When HfN4U3 (Pm-3m, cubic) is calculated with HISS, the calculated bandgap energy is 0.00 eV.

We ran r2SCAN+rVV10 on the Mn2TiV6(100) surface (C2/m, monoclinic) (4.4 Å thick) (remark: doubtful) and found that its surface energy is 2.73 J/m^2.

We ran GGA-PBEsol on a substitutional Rh impurity at the Al site in AgAlTe2 (I-42d, tetragonal) (1 in every 8 substituted) (remark: doubtful: the cell isn't fully relaxed) and found that its net spin magnetic moment per cell is 0.073 Bohr magnetons and its largest atomic spin magnetic moment is 0.034 Bohr magnetons.

When B2GaInN4 (I-42m, tetragonal) is calculated with HSE, the calculated widest gap in the density of states around EF is 3.314 eV and the calculated occupied-unoccupied gap is 3.314 eV.

We ran GGA-PBEsol on the (100) surface of La4In2O (I4/mmm) (4.9 Å film) and found that its surface energy is 0.85 J/m^2.

When a neutral Ag-on-Ir antisite defect (14-fold site) in AgIr3Sc4 (R-3m, rhombohedral) (32 atoms/cell) is calculated with LDA, the average DOS within approximately ±0.4 eV of the Fermi level is 0.502 states/eV per atom.

We ran PET-OMAD-S (machine-learned potential) on Pt3SSe3Te2 (Cm, monoclinic) and found that its bulk modulus is 59 GPa.

We ran PET-OMat-S+D3(BJ) (machine-learned potential) on a substitutional Cd impurity at the Au site in As4Au2Ba3Zn2 (P-3m1, trigonal) (1 in every 6 substituted) and found that its energy of substitution is 0.69 eV.

We ran PET-OMAD-S (machine-learned potential) on AuCaSrZn (Amm2, orthorhombic) and found that its bulk modulus is 36 GPa.

When a neutral Cl-on-Te antisite in a sheet of RhTeCl (36-atom cell) is calculated with HISS (remark: doubtful), the calculated widest gap in the density of states around EF is 1.304 eV.

When a substitutional Co impurity at the Fe site in FeS6Ta3 (P6322, hexagonal) (1 in every 4 substituted) is calculated with optPBE-vdW, the average DOS within approximately ±0.4 eV of the Fermi level is 0.378 states/eV per atom, the spin polarisation of the electronic states near the Fermi level is 0.28 % and the largest atomic spin magnetic moment is 0.471 Bohr magnetons.

We ran HSE on a neutral Pd vacancy in Cs2PdH2 (I4/mmm) (25-atom cell) and found that its calculated widest gap in the density of states around EF is 2.222 eV and its calculated occupied-unoccupied gap is 2.222 eV.

When a substitutional Te impurity at the Zr site (8-fold site) in GeO8Zr3 (I-42m, tetragonal) (1 in every 6 substituted) is calculated with HSE, the calculated widest gap in the density of states around EF is 4.362 eV and the calculated occupied-unoccupied gap is 4.362 eV.

When a substitutional Te impurity at the S site (site 2 of 2) in S3SeSn2 (C2, monoclinic) (1 in every 18 substituted) is calculated with evGW0@r2SCAN, the calculated widest gap in the density of states around EF is 2.956 eV and the calculated occupied-unoccupied gap is 2.956 eV.

When a substitutional Cd impurity at the Pd site (next to 8 Pd and 4 Ta) in BiPd6Ta (P4/mmm, tetragonal) (1 in every 24 substituted) is calculated with optPBE-vdW, the average DOS within approximately ±0.4 eV of the Fermi level is 0.648 states/eV per atom.

When a two-dimensional crystal of CoTaTe5 (Cmcm, orthorhombic) (layer count 1) is calculated with r²SCAN, the E_vac − EF is 5.02 eV.